DFT results

* NaCaPbNbO6 (space group #216): rev-vdW-DF2 electron effective mass 0.31 m_e
* K3AsS4 (space group I-43m), on the lattice of Rb3AsS4: DFT-PBEsol electron effective mass 0.90 m_e
* C6H12Se2 (space group #2), at 2 GPa: r2SCAN+D3(BJ)-ATM electron effective mass 2.28 m_e
* MgSn3O4 (space group #99): r2SCAN+D3(BJ) electron effective mass 0.46 m_e
* NaNbI5Cl (space group #1): DFT-PBEsol (remark: doubtful) electron effective mass 0.91 m_e
* Au3NbS3Se (space group #160), in the unit cell of Ag3NbS3Se: mTASK electron effective mass 0.27 m_e
* LiCdSeH (space group #166): TASK electron effective mass 0.29 m_e
* Li2AgAsI6 (space group #148), at 6 GPa: DFT-HSE06 electron effective mass 0.37 m_e
* ordered CsRbTe0.5Se0.5 (space group #74): DFT-r2SCAN electron effective mass 0.33 m_e
* KNaSrCaI6 (space group R3): DFT-r2SCAN electron effective mass 0.32 m_e
* ordered CdSe0.125Te0.875 (space group #25): LAK electron effective mass 0.10 m_e
* Cs2AuBi (space group #63): DFT-PBEsol electron effective mass 0.21 m_e